At the HSE06 level, the (110) surface of In2GaAs3 (C2221) (5.7 Å film) shows a computed smallest direct gap of 1.149 eV.
According to LDA, Cd₃Zn₃S₄Se₂ (C2) has a mean electron effective mass of 0.09 m_e.
At the r2SCAN level, Zn_Cu in Hf₄PdCu (Cmmm) (1 out of 6) shows a density of states within about 0.4 eV of the Fermi level of 0.581 states/eV per atom.
At the GFN1-xTB (tight binding) level, P substituting for Se (site 1 of 2) in NbWS3Se (P3m1) (25% P) (remark: doubtful: it relaxed to a cell whose proportions differ from the given one's by over 8%) shows a density of states within about 0.4 eV of the Fermi level of 0.643 states/eV per atom.
According to vdW-DF-cx, a free-standing 2D crystal of InGaS₂ (P6₃mc) (2-layer) (remark: doubtful) has an electron affinity of 4.71 eV.
According to r2SCAN, Nb_Ti (site 3 of 3) in Ti₅B₆ (Cmmm) (1 out of 20) (remark: doubtful: the average over energy may be far from the value at the Fermi level itself, and can even change the other way) has a density of states within about 0.4 eV of the Fermi level of 0.411 states/eV per atom.
According to LDA, As_Sb (q = 0) (site 2 of 2) in B₄PAsSb₂ (R3m) (supercell of 32 atoms) has a computed widest gap near the Fermi level of 0.661 eV and a computed gap between filled and empty levels of 0.661 eV.
At the PBEsol level, K₂BaPtO₄ (I-4m2) shows a density of states within about 0.4 eV of the Fermi level of 0.911 states/eV per atom.